## In5Te (Cm, No. 8)
r²SCAN results
E_hull: 84 meV per atom

## Cs2(N3)Br (P4/mbm, No. 127), electron transport
HSE06+SOC results
thermopower at 600 K for a doping level of 1e+18 cm⁻³: -576 μV K⁻¹
thermopower at 600 K for a doping level of 1e+19 cm⁻³: -380 μV K⁻¹
thermopower at 600 K for a doping level of 1e+20 cm⁻³: -205 μV K⁻¹
thermopower at 600 K for a doping level of 1e+21 cm⁻³: -74 μV K⁻¹